DFT results

| compound | symmetry | method | result |
|---|---|---|---|
| cubic Au3Cd | Pm-3m, No. 221 | r²SCAN | unscreened plasma energy of the conduction electrons 8.73 eV; negative of the ratio of the real to the imaginary part of the permittivity at 633 nm 2.2; solar-weighted absorptance of an optically thick sample 19 %; daylight transmittance of a 10 nm film 46 %; average interband contribution to Im(ε) in the 800–2500 nm range 6.8 |
| tetragonal Cl2F4LiRu | P-42_1m, No. 113 | r2SCAN+rVV10 | Bader partial charge averaged over Li sites 0.93 e; Bader partial charge averaged over Ru sites 2.13 e; Bader partial charge averaged over Cl sites -0.25 e; Bader partial charge averaged over F sites -0.64 e |
| HoCrO3 | Pnma | r2SCAN+U | electron m* (∥ a) 1.2 m0; electron m* (∥ c) 1.2 m0; electron effective mass along b 1.7 m0 |
| monoclinic GaI4InTl2 | P2/m, No. 10 | r2SCAN+rVV10 | avg. Bader vol. (Tl) 33.6 Å3; avg. Bader vol. (In) 31.1 Å3; avg. Bader vol. (Ga) 25.8 Å3; avg. Bader vol. (I) 48.6 Å3 |